Crystal; Space group; Method; Elastic-constant Debye temperature TD [K]; experiment
strontium magnesium sulfide (Sr2MgS3); P-3m1; PBEsol; 358.5; -
CdHg3S2Se2; Amm2; Stillinger-Weber (force field); 204.5; -
Cd3Zn3Te4Se2; Cm; Stillinger-Weber (force field); 225.2; -
NiNbO4; I41md; r2SCAN; 602.8; -
ScAu8Ga2; C2/m; PBEsol; 163.4; -
V-Ni-Ga compound VNiGa; P-6m2; PBEsol; 442.9; -
calcium zirconium oxide (Ca2Zr3O8); C2/m; PBEsol; 467.5; -
ZrSi2; P21/m; PBEsol; 587.0; ZrSi2 (Cmcm): Debye temperature 678 K
strontium silver germanide (SrAg4Ge2); Cmmm; PBEsol; 244.0; -
BaSrCaLaTe4; P2/m; HSE12s; 210.4; -
Ru-Al-Ga compound Ru12Al2Ga; I4/m; PET-OMat-S (machine-learned potential); 403.1; -
BaCa3Sb2O; I4mm; PBEsol; 264.8; -
beryllium silver tin selenide (BeAg2SnSe4); I-4; PBEsol; 209.3; -
FrRbK2Br3Cl; Pm; r2SCAN; 140.8; -
Y-Mg-Ga compound Y3Mg2Ga; C2/m; PBEsol; 299.2; -
Ti4Mo2CoNi; I4/mmm; EAM (force field); 396.6; -
Hg2Zn2S3Se; Cm; r2SCAN; 217.3; -
Pd-Ni-Pt compound Pd8NiPt3; P1; EAM (force field); 275.4; -
ordered InP0.2As0.8; Imm2; PBEsol; 248.9; -
Fe5Co3NiPd; Cm; EAM (force field); 389.2; -
zirconium titanium molybdenum nitride (Zr2Ti4MoN7); C2/m; PBEsol; 759.8; -
Ti-V-Fe-Co compound TiVFeCo; F-43m; PBEsol; 449.4; -
Li2AgAsSe4; I-42m; r2SCAN; 185.0; -
Ca-Sr-Zn-Bi compound CaSrZnBi2; Cmc2_1; PET-OMat-S+D3(BJ) (machine-learned potential); 175.9; -